Simulation summary

Al6 Co1 Si2 (space group P31m), neutral Al-on-Si antisite (Al_Si), 27-atom host supercell, chemical potentials taken from the elemental phases by r²SCAN+rVV10 (remark: doubtful: it includes the strain energy of another functional's geometry) -> formation energy 0.4 eV